First-principles data

Formula, Space group, System, Method, Workfunction [eV]
(101̄0) RhSn surface, #194, 10.1 Å film, r2SCAN+SOC, 4.3